Computed values

We ran r²SCAN+rVV10 on a free-standing (101) film of 8 cation layers cut from polar orthorhombic (Pca21) HfO2 (polar axis c, with 1 HCl taken up on each face per 36 Å² cell) (remark: not checked against measurements; it may have no barrier to the lower form; only metastable) and found that its change from the bulk in the spacing between cation layers 7 and 8 (counted from the polarization's positive face) is -6.6 %.